First-principles data

When Ag2TlBiCl6 (silver thallium bismuth chloride) [#146] is calculated with PBEsol, the electron effective mass is 1.89 m_e.
We ran r2SCAN on ordered Cs1.5Rb0.5AuBi [#6] and found that its volume is 43.6 Å³/atom.